Computed values

* amorphous SiO2 with 4.1 OH/nm², reaction OH* + HCOOH → O2CH* + H2O, slab cell with a surface area of 1.45 nm²: rev-vdW-DF2//r2SCAN+rVV10 (remark: r2SCAN+rVV10 missed its lab check on barriers; a higher saddle may lie on the way; an unconfirmed saddle; one patch of a glass that a learned potential made; other bonds change too; the slab has a lower form) activation energy from the adsorbed state 0.94 eV, saddle-point energy relative to the isolated reactants 0.10 eV
* Si(100)-(2×1) passivated with one H per dimer atom (two per dimer), etch step (*O)2(*SiH)SiF + HF(g) → (*O)2SiF2 + *SiH2 (HF breaking the Si-Si dimer bond; O inserted in two of its back bonds), A = 1.18 nm² per surface cell: HSE06-D3(BJ)//r2SCAN+rVV10 (remark: r2SCAN+rVV10 missed its lab check on barriers) activation barrier relative to the adsorbed state 1.73 eV, ΔE_TS (relative to the separated reactants) 1.50 eV, activation energy of the reverse reaction 3.27 eV